First-principles data

transition-state theory on rev-vdW-DF2//r²SCAN+rVV10 gives the reaction Ru(tmm)(CO)3 → Ru(tmm)(CO)2* + CO (Ru(tmm)(CO)3 = tricarbonyl(trimethylenemethane)ruthenium) at a full inhibitor layer of pyridine (bound by pyridine → pyridine*; 1.9 per nm²), less one molecule per cell, on non-crystalline RuO2 skin on Ru(0001) carrying 3.8 OH groups per nm² (native oxide of ruthenium, modelled) (1.57 nm² cell, gas at 10 Pa) (remark: not checked against measurements; from a constrained structure, not a true saddle; its electronic state is in doubt; one patch of a glass that a learned potential made; the products lie above the transition state; with estimated vibrations) a log10 of the reaction probability at 250 °C of -8.2. transition-state theory on optB88-vdW//r²SCAN+rVV10 gives H2O adsorbed on a full inhibitor layer of pyridine (bound by pyridine → C5H4N* + H*; 3.8 per nm²) on bare C54-TiSi2(001) (1.57 nm² cell) (remark: r2SCAN+rVV10 missed its lab check on layers' densities and losses; the slab has a lower form) a log10(k_des/s⁻¹) for molecular desorption at 150 °C of 12.7. transition-state theory on optB88-vdW//r²SCAN+rVV10 gives the reaction O-H* + HfCp(NMe2)3 → O-Hf(C5H5)(NMe2)2* + HNMe2 (HfCp(NMe2)3 = (cyclopentadienyl)tris(dimethylamido)hafnium) on α-cristobalite SiO2(101) with 4.9 Q³ silanols per nm² (1.63 nm² cell, gas at 10 Pa) (remark: r2SCAN+rVV10 missed its lab check on sticking probabilities; a lower path may exist) a log10 of the net turnover frequency in s⁻¹ at 150 °C, neglecting competing reactions of 4.1, a log10 of the net turnover frequency in s⁻¹ at 250 °C, neglecting competing reactions of 4.1, a log10 of the net turnover frequency in s⁻¹ at 350 °C, neglecting competing reactions of 4.0 and a log10 of the net turnover frequency in s⁻¹ at 450 °C, neglecting competing reactions of 4.0. ωB97M-V//r²SCAN+rVV10 predicts that the reaction MoCl5 → MoCl4* + Cl* on hydroxylated monoclinic HfO2(-111) surface with 2.3 terminal and 2.3 bridging OH groups per nm² (1.31 nm² cell) (remark: r2SCAN+rVV10 missed its lab check on barriers; a higher saddle may lie on the way; an unconfirmed saddle; includes a rearrangement of the surface; other bonds change too; the saddle covers only part of the step; the saddle may be that of another motion) has an activation energy E_a referenced to the adsorbed state of 0.22 eV. rev-vdW-DF2//r²SCAN+rVV10 gives the reaction [C4H9S]* + Ru(EtCp)2 → EtCp* + [C4H9S]Ru(EtCp) (Ru(EtCp)2 = bis(ethylcyclopentadienyl)ruthenium) at a full inhibitor layer of butanethiol (bound by BuSH + NH2* → C4H9S* + NH3; 3.4 per nm²), less one molecule per cell, on silicon (100)-(2×1) surface in which every dimer carries one NH2 group and one hydrogen atom (NH2 always on the same side of the row) (1.18 nm² cell) (remark: not checked against measurements; a higher saddle may lie on the way; crowded by its periodic images; from a constrained structure, not a true saddle) an activation energy E_a referenced to the adsorbed state of 3.69 eV. transition-state theory on r²SCAN+rVV10 predicts that the reaction [C2H3O2]* + MoO2Cl2 → Cl* + [C2H3O2]MoO2Cl* at a full inhibitor layer of acetic acid (bound by AcOH → C2H3O2* + ½ H2; 7.2 per nm²) on pristine Pt(111) (1.67 nm² cell, gas at 10 Pa) (remark: not checked against measurements; with estimated vibrations) has a log₁₀ of the Arrhenius prefactor for the surface reaction starting from the adsorbed state, in s⁻¹, at 400 °C of 12.3 and a log10 k_fwd (k_fwd in s⁻¹, adsorbed reactant) at 400 °C of 0.6. transition-state theory on r²SCAN+rVV10 predicts that the reaction [C6H17N2Si]* + Mo(CO)6 → [C6H17N2Si]Mo(CO)5* + CO at a full inhibitor layer of bis(dimethylamino)dimethylsilane (bound by SiMe2(NMe2)2 → SiC6H17N2* + ½ H2; 2.0 per nm²) on pristine Mo(110) (1.54 nm² cell, gas at 10 Pa) (remark: not checked against measurements; an unconfirmed saddle; other bonds change too; with estimated vibrations) has a log₁₀ of the Arrhenius prefactor for the surface reaction starting from the adsorbed state, in s⁻¹, at 250 °C of 9.0 and a log10 k_fwd (k_fwd in s⁻¹, adsorbed reactant) at 250 °C of -9.5. transition-state theory on optB88-vdW//r²SCAN+rVV10 gives triisobutylaluminium adsorbed on a full inhibitor layer of butanethiol (bound by BuSH → C4H9S* + ½ H2; 5.7 per nm²) on bare Ru(0001) (1.57 nm² cell) (remark: not checked against measurements; with estimated vibrations) a log10(k_des/s⁻¹) for molecular desorption at 150 °C of 9.1, a log10(k_des/s⁻¹) for molecular desorption at 250 °C of 11.1 and a log10(k_des/s⁻¹) for molecular desorption at 350 °C of 12.4. transition-state theory on rev-vdW-DF2//r²SCAN+rVV10 predicts that the reaction [C4H9S]* + Mo(PhEt)2 → [C4H9S]Mo(PhEt)* + PhEt (Mo(PhEt)2 = bis(ethylbenzene)molybdenum) at a full inhibitor layer of butanethiol (bound by BuSH → C4H9S* + ½ H2; 6.1 per nm²) on pristine W(110) (1.48 nm² cell, gas at 10 Pa) (remark: not checked against measurements; a structure isn't fully relaxed; from a constrained structure, not a true saddle; its electronic state is in doubt; the final products' energy is unknown; with estimated vibrations) has a log10 of the net turnover frequency in s⁻¹ at 150 °C, neglecting competing reactions of -114.6, a log10 of the net turnover frequency in s⁻¹ at 250 °C, neglecting competing reactions of -93.3 and a log10 of the net turnover frequency in s⁻¹ at 350 °C, neglecting competing reactions of -78.8. rev-vdW-DF2//r²SCAN+rVV10 gives the reaction O-H* + MoCl5 → O-MoCl4* + HCl on OH-terminated hexagonal La2O3(0001) at a coverage of 10.0 OH nm⁻² (1.20 nm² cell) (remark: not checked against measurements; the slab has a lower form; the surface has many forms, and lower ones may exist) a reaction energy from the separated reactants to the adsorbed products of -2.60 eV, a net reaction energy with reactants and products at infinite separation of -2.48 eV and a byproduct desorption energy, E_des of 0.12 eV. transition-state theory on rev-vdW-DF2//r²SCAN+rVV10 gives tetrakis(ethylmethylamido)hafnium adsorbed on adsorbate-free (010) face of NiSi (Miller indices referred to the Pnma cell with b shortest) (2.26 nm² cell) (remark: not checked against measurements; the slab has a lower form) a k_B T² d ln k_des/dT for molecular desorption at 250 °C of 2.37 eV, a log10(k_des/s⁻¹) for molecular desorption at 150 °C of -3.2, a log10(k_des/s⁻¹) for molecular desorption at 250 °C of 2.2, a log10(k_des/s⁻¹) for molecular desorption at 350 °C of 5.9 and a log10(k_des/s⁻¹) for molecular desorption at 450 °C of 8.5. transition-state theory on r²SCAN+rVV10 gives the reaction [C4H9S]* + AlHMe2 → Me* + [C4H9S]AlHMe (AlHMe2 = hydridodimethylaluminium) at a full inhibitor layer of butanethiol (bound by BuSH → C4H9S* + ½ H2; 5.6 per nm²), less one molecule per cell, on pristine TiN(100) (1.78 nm² cell, gas at 10 Pa) (remark: not checked against measurements; from a constrained structure, not a true saddle; other bonds change too; the products lie above the transition state; the reference layer relaxed to a lower form; the top may be a constrained point on the way into the layer; with estimated vibrations) a log₁₀ of the Arrhenius prefactor for the surface reaction starting from the adsorbed state, in s⁻¹, at 250 °C of 13.2 and a log10 k_fwd (k_fwd in s⁻¹, adsorbed reactant) at 250 °C of -0.1. transition-state theory on optB88-vdW//r²SCAN+rVV10 predicts that the reaction SiMe2Cl2 → SiC2H6Cl* + Cl* (SiMe2Cl2 = dichlorodimethylsilane) on pristine Cu(111) (0.88 nm² cell, gas at 10 Pa) (remark: r2SCAN+rVV10 missed its lab check on sticking probabilities; the product can fall back, so it assumes a further step that takes 1 s) has a log10 of the net turnover frequency in s⁻¹ at 150 °C, neglecting competing reactions of -5.4, a log10 of the net turnover frequency in s⁻¹ at 250 °C, neglecting competing reactions of -5.6, a log10 of the net turnover frequency in s⁻¹ at 350 °C, neglecting competing reactions of -6.7 and a log10 of the net turnover frequency in s⁻¹ at 450 °C, neglecting competing reactions of -7.4. transition-state theory on r²SCAN+rVV10 gives MoCl5 adsorbed on a full inhibitor layer of butylphosphonic acid (bound by BuPO3H2 → PC4H10O3* + ½ H2; 5.4 per nm²) on pristine Co(0001) (1.47 nm² cell, gas at 10 Pa) (remark: not checked against measurements; the adsorbed precursor is ionized, so this holds only at about one per cell; with estimated vibrations) a log10 θ_eq of the intact molecule at 400 °C, neglecting reactions of -6.5. transition-state theory on HSE06-D3(BJ)//r²SCAN+rVV10 predicts that the reaction Ru(C6H6)(chd·H)* + H2 → RuH(C6H6)* + chd·H2 on amorphous MoO3 with 4.1 OH per nm² (a model of molybdenum's native oxide), carrying the product of O-H* + Ru(C6H6)(chd) → O-Ru(C6H6)(chd·H)* (1.46 nm² cell, gas at 10 Pa) (remark: not checked against measurements; a lower path may exist; one patch of a glass that a learned potential made; the precursor's own reaction is doubtful; with estimated vibrations) has a log10 of the net turnover frequency in s⁻¹ at 150 °C, neglecting competing reactions of -15.8, a log10 of the net turnover frequency in s⁻¹ at 250 °C, neglecting competing reactions of -11.7, a log10 of the net turnover frequency in s⁻¹ at 350 °C, neglecting competing reactions of -9.2 and a log10 of the net turnover frequency in s⁻¹ at 450 °C, neglecting competing reactions of -7.5. r²SCAN+rVV10 gives the reaction O-H* + WOCl4 → O-WOCl3* + HCl at a full inhibitor layer of (dimethylamino)trimethylsilane (bound by SiMe3(NMe2) + H* → SiC3H9* + C2H7N; 2.7 per nm²) on a-Al2O3 with a surface OH coverage of 7.2 per nm² (1.11 nm² cell) (remark: one patch of a glass that a learned potential made; the slab has a lower form) a q_Bader of the reacting O atom at the transition state of -1.27 e, a q_Bader of the reacting H atom at the transition state of 0.45 e, a q_Bader of the reacting W atom at the transition state of 2.72 e and a q_Bader of the reacting Cl atom at the transition state of -0.51 e. transition-state theory on HSE06-D3(BJ)//r²SCAN+rVV10 gives the reaction O-H* + HfCp(NMe2)3 → O-Hf(C5H5)(NMe2)2* + HNMe2 (HfCp(NMe2)3 = (cyclopentadienyl)tris(dimethylamido)hafnium) on hydroxylated rutile SnO2(110), with 4.7 terminal OH and 4.7 bridging OH per nm² (1.29 nm² cell, gas at 10 Pa) (remark: r2SCAN+rVV10 missed its lab check on sticking probabilities; an upper limit; no saddle was found; sensitive to the slab's thickness) a log10 of the reaction probability at 250 °C of 0.0. transition-state theory on HSE06-D3(BJ)//r²SCAN+rVV10 predicts that the reaction Ge-H* + SiH3Cl → Ge-SiH3* + HCl on dimerized (100) face of Si0.5Ge0.5 (2×1 reconstruction, every dimer atom singly H-terminated) (1.22 nm² cell, gas at 10 Pa) (remark: r2SCAN+rVV10 missed its lab check on sticking probabilities; one random arrangement of the alloy; with estimated vibrations) has a log10 of the net turnover frequency in s⁻¹ at 150 °C, neglecting competing reactions of -14.6, a log10 of the net turnover frequency in s⁻¹ at 250 °C, neglecting competing reactions of -11.5, a log10 of the net turnover frequency in s⁻¹ at 350 °C, neglecting competing reactions of -9.3 and a log10 of the net turnover frequency in s⁻¹ at 450 °C, neglecting competing reactions of -7.8. rev-vdW-DF2//r²SCAN+rVV10 predicts that the reaction SiMe3(NMe2) → C5H14NSi* + H* (by C-H scission, on the surface's metal atoms; SiMe3(NMe2) = (dimethylamino)trimethylsilane) on clean distorted cubic-phase TaN(100) (1.54 nm² cell) (remark: not checked against measurements; a structure isn't fully relaxed; its electronic state is in doubt; the ideal slab's distortion is peculiar to this cell) has a reaction energy from the separated reactants to the adsorbed products of -2.15 eV. r²SCAN+rVV10 predicts that H2 adsorbed on a full inhibitor layer of acetic acid (bound by AcOH + OH* → C2H3O2* + H2O; 3.4 per nm²) on a-WO3 with 4.1 OH/nm² (W native oxide model) (1.46 nm² cell) (remark: this method missed its lab check on layers' densities and losses; one patch of a glass that a learned potential made; the reference surface relaxed to a lower form) has an E_ads of the molecule (negative = bound) of -0.11 eV.